DFT results

MnP-type CrAs by PBE0 -> G_iso 70.4 GPa, effective isotropic Young modulus Y 172 GPa, ν (polycrystalline) 0.221, second-order elastic constant C11 186 GPa, second-order elastic constant C12 66.4 GPa, second-order elastic constant C13 65.8 GPa